Computed values

With RPBE, we obtain for Co on the Si site at the (101) twin boundary in MnP-type NiSi (boundary loaded with 0.99 solute atoms per nm²) (remark: not checked against measurements; a lower structure may exist) a segregation energy from the same sort of site in bulk NiSi (negative if bound) (most stable site) of -0.30 eV.